Simulation summary

MgO in No. 225, point defect Cr_Mg, charge 0, spin 2, about D4h symmetry, nucleus: Cr with 6 O at 2.07 to 2.20 Å, part of the defect and with the most spin by DD-PBE0 on HSE06 geometries → spin density integrated over the atom's Voronoi cell 3.678 electrons